Task: estimate the HISS result for threefold-coordinated Si atom bonded to two Si and one O, close to the HfSiO4/Si(001) interface (0.6 Å above the lower Si(001)/HfSiO4 interface, in the Si, interface 2) (remark: one site in one model; the same calculation in HSE06 failed its lab check).
Answer: E(+1/0) − EV, with EV of Si 0.48 eV

Q: What does one-shot HSE06 on r²SCAN+rVV10 orbitals and geometries give for a freestanding (111)-oriented film of cubic HfO2 (P-43m, 5 cation layers thick) (at -1.5% biaxial strain, bare, held to its symmetry) (remark: this method missed its lab check; keeps its phase only while its symmetry is held; the k-mesh can miss a band edge)?
A: The ionization energy from the bulk VBM at the positive polar surface is 8.46 eV and the bulk-referenced ionization potential of the negatively polarized surface is 8.54 eV.